compound	system	functional	remark	result
amorphous oxide with a metal composition of In:Ga:Zn = 2:3:1	O atom (bonded to 1 In, 1 Ga and 1 Zn at 1.82 to 2.08 Å), defect-free, quenched sample 3	r²SCAN	such values missed their lab check; a learned potential made the glass	quadrupole coupling C_Q of ¹⁷O 4.49 MHz; field-gradient asymmetry η 0.10
amorphous In-Zn mixed oxide with a molar In-to-Zn ratio of 5:1	O atom (bonded to 3 In and 1 Zn; to 4 In without the defect; 2.79 Å from the defect) at an O vacancy holding one H (charge -1; as H on metal; the missing O was bonded to 4 In; nearest metals In at 1.9 Å, In at 2.0 Å, In at 2.3 Å, In at 2.9 Å and Zn at 3.7 Å)	r²SCAN	such values missed their lab check; a learned potential made the glass; it may ionize in a larger cell; metals trap two of the electrons, and in HSE06 such forms are almost never as stable as charge +1	quadrupole coupling C_Q of ¹⁷O 2.59 MHz; field-gradient asymmetry η 0.33
amorphous In-Ga mixed oxide with a molar In-to-Ga ratio of 1:2	O atom (bonded to 1 In and 2 Ga; 2.56 Å from the defect) at interstitial H (charge -1; as a hydroxyl; nearest metals Ga at 2.4 Å, Ga at 2.6 Å, In at 2.7 Å, Ga at 2.9 Å and In at 2.9 Å)	LAK on r2SCAN geometries	such values missed their lab check; a learned potential made the glass; metals trap two of the electrons, and in HSE06 such forms are almost never as stable as charge +1; includes a lasting rearrangement of the glass	quadrupole coupling C_Q of ¹⁷O 5.34 MHz
amorphous oxide with a metal composition of In:Ga:Zn = 4:1:1	O atom (bonded to 3 In and 1 Ga; 3.29 Å from the defect) at an O vacancy holding one H (charge +1; as H on metal; the missing O was bonded to 3 In and 1 Zn; nearest metals In at 2.2 Å, In at 2.3 Å, Zn at 2.5 Å, In at 2.6 Å and Ga at 3.3 Å)	r²SCAN	such values missed their lab check; a learned potential made the glass; the sign means little, as η is near 1	quadrupole coupling C_Q of ¹⁷O -2.03 MHz; field-gradient asymmetry η 0.96
amorphous oxide with a metal composition of In:Ga:Zn = 3:1:2	O atom (bonded to 3 In and 1 Ga; 3.10 Å from the defect) at an O vacancy with one H 2.8 Å away (charge -1; as H on metal; the missing O was bonded to 1 In, 1 Ga and 2 Zn; the metals nearest to the vacant site are Ga at 1.5 Å, In at 1.8 Å, Zn at 2.7 Å, Zn at 2.9 Å and Zn at 3.0 Å)	r²SCAN	such values missed their lab check; a learned potential made the glass; it may ionize in a larger cell; metals trap two of the electrons, and in HSE06 such forms are almost never as stable as charge +1	quadrupole coupling C_Q of ¹⁷O -3.08 MHz; field-gradient asymmetry η 0.07
amorphous oxide with a metal composition of In:Ga:Zn = 1:4:1	O atom (bonded to 1 In and 2 Ga at 1.82 to 2.17 Å), defect-free, quenched sample 5	HSE06 on r2SCAN geometries	such values missed their lab check; a learned potential made the glass	quadrupole coupling C_Q of ¹⁷O 5.61 MHz
amorphous oxide with a metal composition of In:Ga:Zn = 3:2:1	O atom (bonded to 3 Ga; 3.07 Å from the defect) at an O vacancy (charge 0; the missing O was bonded to 1 In, 1 Ga and 1 Zn; nearest metals Zn at 2.1 Å, In at 2.3 Å, Ga at 2.5 Å, Ga at 2.6 Å and Zn at 3.2 Å)	HSE06 on r2SCAN geometries	such values missed their lab check; a learned potential made the glass	quadrupole coupling C_Q of ¹⁷O 5.91 MHz
amorphous oxide with a metal composition of In:Ga:Zn = 3:1:1	O atom (bonded to 4 In; 3.40 Å from the defect) at an O vacancy (charge +2; the missing O was bonded to 2 In and 1 Ga; nearest metals Ga at 2.1 Å, In at 2.2 Å, In at 2.3 Å, In at 3.1 Å and Zn at 3.4 Å)	LAK on r2SCAN geometries	such values missed their lab check; a learned potential made the glass	quadrupole coupling C_Q of ¹⁷O 2.68 MHz
amorphous Ga-Zn oxide (Ga:Zn = 1:2)	O atom (bonded to 1 Ga and 2 Zn; to 1 Ga and 3 Zn without the defect; 2.76 Å from the defect) at an O vacancy (charge +2; the missing O was bonded to 4 Zn; nearest metals Zn at 2.4 Å, Zn at 2.5 Å, Zn at 2.7 Å, Zn at 2.8 Å and Zn at 3.2 Å)	HSE06 on r2SCAN geometries	such values missed their lab check; a learned potential made the glass	quadrupole coupling C_Q of ¹⁷O 5.33 MHz
amorphous In2O3	O atom (bonded to 4 In; 3.01 Å from the defect) at an O vacancy (charge 0; the missing O was bonded to 4 In; nearest metals In at 1.8 Å, In at 1.9 Å, In at 2.2 Å, In at 2.9 Å and In at 3.5 Å)	HSE06 on r2SCAN geometries	such values missed their lab check; a learned potential made the glass; it may ionize in a larger cell	quadrupole coupling C_Q of ¹⁷O 2.20 MHz
am-InGaZnO4	O atom (bonded to 1 In, 2 Ga and 1 Zn; to 2 Ga and 1 Zn without the defect; 2.47 Å from the defect) at an O vacancy with one H 2.2 Å away (charge -1; as H on metal; the missing O was bonded to 1 Ga and 2 Zn; the metals nearest to the vacant site are Zn at 1.6 Å, Ga at 1.7 Å, Zn at 1.7 Å, Zn at 2.7 Å and Zn at 3.3 Å)	r²SCAN	such values missed their lab check; a learned potential made the glass; it may ionize in a larger cell; metals trap two of the electrons, and in HSE06 such forms are almost never as stable as charge +1	quadrupole coupling C_Q of ¹⁷O 4.38 MHz; field-gradient asymmetry η 0.58
amorphous oxide with a metal composition of In:Ga:Zn = 2:1:3	O atom (bonded to 2 In, 1 Ga and 1 Zn at 1.85 to 2.35 Å), defect-free, quenched sample 4	r²SCAN	such values missed their lab check; a learned potential made the glass	quadrupole coupling C_Q of ¹⁷O 3.06 MHz; field-gradient asymmetry η 0.41